Computed values

PET-OMat-S (machine-learned potential) gives Zn2AlIn2MnS8 (space group C2/m, monoclinic) a ΔH_mix relative to Zn2In3MnS8 (R-3m) and Zn2Al3MnS8 (R-3m) of 13.12 meV per atom.